crystal & functional & remark & formation energy relative to Ru(s), CH$_{4}$(g), H$_{2}$O(g) and H$_{2}$(g) [eV] \\
\hline
Ru(CH$_{2}$C(CH)CH$_{2}$)(CO)$_{3}$ adsorbed on the Ru(10-11) surface & optB88-vdW//rev-vdW-DF2 & the same calculation in rev-vdW-DF2 missed its lab check & 5.81 \\